DFT results

crystal & symmetry & case & method & remark & result \\
\hline
SiO₂/Si₀.₇₅Ge₀.₂₅(110) stack with the Si₀.₇₅Ge₀.₂₅ coherently strained to silicon & - & O atom (bonded to 2 Si at 1.62 Å with an angle of 128°; 2.2 Å from the defect's centre; 5.3 Å into the amorphous SiO2 from the interface) at a Si dangling bond (backed by three O) with added Cl (charge 0; 4.6 Å into the amorphous SiO2 from the interface) in a stack & PBEsol ΔSCF on HSE06 geometries & atoms' shifts narrowly missed their lab check; one small model of the interface & core-level O 1s binding-energy shift (relative to the mean line inside the amorphous SiO2 without the defect) 0.00 eV; initial-state part of the O 1s shift (relative to the mean line inside the amorphous SiO2 without the defect) 0.09 eV; final-state (screening) part of the O 1s shift (relative to the mean line inside the amorphous SiO2 without the defect) -0.09 eV \\
amorphous Ga-Zn oxide (Ga:Zn = 1:1) & - & O atom (of a hydroxyl; neighbours Zn at 2.06 Å (which has 5 O), Zn at 2.08 Å (4 O), Ga at 2.09 Å (5 O); H at 0.974 Å; 0.97 Å from the defect) at interstitial H (charge -1; as a hydroxyl; nearest metals Zn at 2.5 Å, Ga at 2.6 Å, Ga at 2.6 Å, Zn at 2.7 Å and Zn at 2.9 Å) & r²SCAN ΔSCF & a learned potential made the glass; metals trap two of the electrons; without the cell's charged background, about 0.2 eV higher per unit of positive charge & core-level O 1s binding-energy shift (relative to its element's mean in the defect-free film) 0.73 eV \\
cubic yttrium(III) oxide & Ia3̄ & Si–H defect pair (Si(Y)–Hᵢ), charge 0, on the Y site with 6 O at 2.28 Å, atom: O with 1 Si at 1.68 Å and 3 Y at 2.40 to 2.55 Å, 1.7 Å from the defect & PBEsol ΔSCF on r²SCAN geometries & such values missed their lab check & core-level O 1s binding-energy shift (relative to the perfect crystal) 1.23 eV \\
amorphous Al2O3 between Mo(110) electrodes with 6.2 more O per nm² & - & O atom (bonded to 3 Al at 1.74 to 1.93 Å; 2.8 Å from the defect's centre; 3.1 Å into the amorphous Al2O3 from the electrode's outer plane) at H on O's site (1.0 Å outside the electrode's outer plane) in a stack & LAK ΔSCF on r²SCAN geometries & atoms' shifts narrowly missed their lab check; one small model of the interface; the stack has a lower, rebuilt form & core-level O 1s binding-energy shift (relative to the same atom without the defect) 0.03 eV \\
amorphous gallium zinc oxide with an atomic Ga:Zn ratio of 1:5 & - & O atom (neighbours Zn at 1.94 Å (which has 4 O), Zn at 2.02 Å (4 O), Zn at 2.07 Å (4 O), Zn at 2.10 Å (4 O), Zn at 2.28 Å (5 O); 2.67 Å from the defect) at interstitial H (charge -1; as H on metal; nearest metals Zn at 1.7 Å, Zn at 1.8 Å, Zn at 2.8 Å, Zn at 3.3 Å and Zn at 3.4 Å) & LAK ΔSCF on r²SCAN geometries & not checked against measurements; a learned potential made the glass; usually not the lowest form at this charge; without the cell's charged background, about 0.2 eV higher per unit of positive charge & core-level O 1s binding-energy shift (relative to its element's mean in the defect-free film) -0.74 eV \\
amorphous HfO2 on amorphous SiO2 & - & O atom (bonded to 3 Hf at 1.99 to 2.07 Å; 3.7 Å from the defect's centre; 3.3 Å into the amorphous HfO2 from the other interface) at an O vacancy (charge 0; 5.5 Å into the amorphous HfO2 from the interface) in a stack & HSE06 ΔSCF & atoms' shifts narrowly missed their lab check; one small model of the interface & core-level O 1s binding-energy shift (relative to the same atom without the defect) -0.05 eV \\
SiO₂/Si₀.₅Ge₀.₅(001) stack with the Si₀.₅Ge₀.₅ coherently strained to silicon & - & O atom (bonded to 2 Si at 1.60 to 1.70 Å with an angle of 132°; 3.4 Å from the defect's centre; 1.7 Å into the Si0.5Ge0.5 from the interface) at interstitial H (charge -1; 3.3 Å into the Si0.5Ge0.5 from the interface) in a stack & r²SCAN ΔSCF on HSE06 geometries & atoms' shifts narrowly missed their lab check; one small model of the interface; the alloy is an ordered stand-in & core-level O 1s binding-energy shift (relative to the same atom without the defect) -1.07 eV \\
SiO₂-covered Si(001) & - & O atom (bonded to 2 Si at 1.63 Å with an angle of 129°; 2.8 Å from the defect's centre; 2.1 Å into the amorphous SiO2 from the interface) at an O dangling bond (backed by one Si) with added OH (charge 0; 3.0 Å into the amorphous SiO2 from the interface) in a stack & r²SCAN ΔSCF on HSE06 geometries & atoms' shifts narrowly missed their lab check; one small model of the interface & core-level O 1s binding-energy shift (relative to the mean line inside the amorphous SiO2 without the defect) -0.50 eV \\
hydroxylated anatase TiO₂(001) slab with 4.7 terminally bound OH per nm² of surface & - & O atom (in HO2; bonded to H and O, and to Ti of the surface; donating an H bond to O) of the adsorbed product of the step OH* + H2O2 → OOH* + H2O, surface coverage 0.78 nm⁻² & HSE06 ΔSCF on r²SCAN+rVV10 geometries & not checked against measurements; the real surface's full reconstruction is left out; the product may have lower forms; less sure, as electrons probably drifted into a level that the hole pulls down & core-level O 1s binding-energy shift (relative to O bonded to H and O in gaseous H2O2) -1.60 eV \\
a-Al₂O₃-coated a-In₃GaZn₂O₈ & - & O atom (bonded to 1 H at 0.97 Å and 3 Al at 1.91 to 1.99 Å; bonded to the added H; 4.6 Å into the amorphous Al2O3 from the interface) at interstitial H (charge +1; 3.6 Å into the amorphous Al2O3 from the interface) in a stack & HSE06 ΔSCF & atoms' shifts narrowly missed their lab check; one small model of the interface; includes a wider rearrangement of the stack & core-level O 1s binding-energy shift (relative to the same atom without the defect) 3.36 eV \\
a-In–Ga–Zn–O with cation ratio In:Ga:Zn = 2:1:3 & - & O atom (neighbours Zn at 1.95 Å (which has 4 O), Zn at 1.98 Å (4 O), Zn at 1.98 Å (4 O), Zn at 2.04 Å (4 O)), pristine, quenched model 4 & HSE06 ΔSCF on r²SCAN geometries & not checked against measurements; a learned potential made the glass & core-level O 1s binding-energy shift (relative to its element's mean in the defect-free film) 0.15 eV \\
trimethylsilylated α-cristobalite SiO₂(101) (2.4 OSiMe3/nm², 2.4 OH/nm²) & - & O atom (in a molecule with no bond to the surface; bonded to H and C; donating an H bond to O) of intact adsorbed 2,2,6,6-tetramethyl-3,5-heptanedione (enol), surface coverage 0.61 nm⁻² & HSE06 ΔSCF on r²SCAN+rVV10 geometries & not checked against measurements; one of several forms of this termination & core-level O 1s binding-energy shift (relative to O bonded to H and C in gaseous Hthd) 0.00 eV \\
a-Al₂O₃-coated a-SiO₂ & - & O atom (bonded to 1 Si at 1.66 Å and 2 Al at 1.79 to 1.93 Å; 3.3 Å from the defect's centre; 0.2 Å into the amorphous Al2O3 from the interface) at an O vacancy with added 2 H (charge 0; 0.8 Å into the amorphous Al2O3 from the interface) in a stack & PBEsol ΔSCF on HSE06 geometries & atoms' shifts narrowly missed their lab check; one small model of the interface & core-level O 1s binding-energy shift (relative to the mean line inside the amorphous Al2O3 without the defect) 0.24 eV; initial-state part of the O 1s shift (relative to the mean line inside the amorphous Al2O3 without the defect) 0.06 eV; final-state (screening) part of the O 1s shift (relative to the mean line inside the amorphous Al2O3 without the defect) 0.18 eV \\
nitrided SiO2 on the polar faces of 4H-SiC & - & O atom (bonded to 3 Si at 1.76 to 1.79 Å; 4.5 Å from the defect's centre; 5.4 Å into the amorphous SiO2 from the interface at the Si face (0001) of 4H-SiC) at an O vacancy (charge +2; 2.3 Å into the amorphous SiO2 from the interface at the C face (000-1) of 4H-SiC) in a stack & r²SCAN ΔSCF on HSE06 geometries & atoms' shifts narrowly missed their lab check; one small model of the interface; not converged with the cell's size & core-level O 1s binding-energy shift (relative to the mean line inside the amorphous SiO2 without the defect) 3.34 eV \\
amorphous In-Ga-Zn oxide (In:Ga:Zn = 1:1:4) & - & O atom (of a hydroxyl; neighbours Zn at 1.98 Å (which has 3 O), Zn at 2.01 Å (4 O), Zn at 2.15 Å (5 O); H at 1.002 Å; 1.0 Å from the defect) at interstitial H (charge -1; as a hydroxyl; nearest metals Zn at 2.3 Å, Zn at 2.7 Å, Zn at 2.7 Å, Ga at 2.8 Å and In at 2.8 Å) & HSE06 ΔSCF on r²SCAN geometries & a learned potential made the glass; metals trap two of the electrons, and in HSE06 such forms are almost never as stable as charge +1; includes a lasting rearrangement of the glass; without the cell's charged background, about 0.2 eV higher per unit of positive charge & core-level O 1s binding-energy shift (relative to its element's mean in the defect-free film) 0.87 eV \\
amorphous In-Ga oxide (In:Ga = 1:5) & - & O atom (of a hydroxyl; neighbours Ga at 1.95 Å (which has 5 O), In at 2.20 Å (6 O); H at 0.969 Å; 0.97 Å from the defect) at interstitial H (charge -1; as a hydroxyl; nearest metals Ga at 2.5 Å, In at 2.7 Å, Ga at 2.7 Å, Ga at 2.9 Å and Ga at 2.9 Å) & HSE06 ΔSCF on r²SCAN geometries & a learned potential made the glass; metals trap two of the electrons, and in HSE06 such forms are almost never as stable as charge +1; without the cell's charged background, about 0.2 eV higher per unit of positive charge & core-level O 1s binding-energy shift (relative to its element's mean in the defect-free film) 0.78 eV \\